DFT results

CaGeN2 (space group Pna21) by DFT-r2SCAN => me*[100] 0.30 m₀, me*[001] 0.33 m₀, me* along b 0.39 m₀
CaY₂Se₄ (space group Cmcm, No. 63) by r²SCAN+rVV10 => me*[100] 0.28 m₀, me* along b 0.88 m₀, me*[001] 1.7 m₀
MgPH (space group C2) by DFT-r2SCAN => electron effective mass at 11° from the a axis 0.39 m₀, me* along b 0.41 m₀, electron effective mass me* at 11° from the (001) normal 1.2 m₀
Zr3Pt4Sb4 (space group I-42m) by DFT-r2SCAN => ab-plane effective electron mass 0.59 m₀, me*[001] 0.92 m₀
GaSnAsO₆ (space group P3̄1c, No. 163) by DFT-r2SCAN => ab-plane effective electron mass 0.24 m₀, me*[001] 0.23 m₀
Mg₄MnS₅ (space group C2/m, No. 12) by DFT-r2SCAN => electron effective mass at 2° from the a axis 2.3 m₀, me* along b 3.0 m₀, electron effective mass me* at 2° from the (001) normal 31 m₀
K₃YBi₂Se₆ (space group C2/m, No. 12) by r²SCAN+rVV10 => me*[100] 0.34 m₀, me* along b 0.35 m₀, out-of-plane (⊥ ab) electron effective mass m* 8.1 m₀
AgNi₂GaF₈ (space group Cmmm, No. 65) by r²SCAN+U => me*[100] 0.48 m₀, me* along b 0.49 m₀, me*[001] 0.52 m₀
C₁₀H₁₃NO₂S (space group P1̄, No. 2) by r²SCAN+rVV10 => electron effective mass me* at 10° to [011̄] 3.2 m₀, electron effective mass me* at 17° to [011] 3.9 m₀
K₂Ta₄O₁₁ (space group R3̄c, No. 167) by DFT-r2SCAN => ab-plane effective electron mass 2.0 m₀, me*[001] 1.2 m₀
C₂H₉N₄O₄PS (space group P1̄, No. 2) by r²SCAN+rVV10 => electron effective mass me* at 6° to [11̄0] 2.0 m₀, electron effective mass me* at 16° from the (001) normal 17 m₀, electron effective mass at 25° from the a axis 35 m₀
Rb₃AlBi₂ (space group Ibam, No. 72) by r²SCAN+rVV10 => me*[100] 0.098 m₀, me*[001] 0.12 m₀, me* along b 0.13 m₀
Mg₃(SO₄)₂(OH)₂ (space group P4₃2₁2, No. 96) by DFT-r2SCAN => ab-plane effective electron mass 0.50 m₀, me*[001] 0.53 m₀
Eu3AuO6 (space group P-1) by DFT-r2SCAN => electron effective mass me* at 6° to [11̄0] 12 m₀
Pb₂ZrF₈ (space group Pnma, No. 62) by DFT-r2SCAN => me* along b 2.2 m₀, me*[100] 5.7 m₀, me*[001] 7.5 m₀
C10H6N2S3 (space group P21) by r²SCAN+rVV10 => me*[100] 2.2 m₀, me* along b 7.5 m₀, out-of-plane (⊥ ab) electron effective mass m* 29 m₀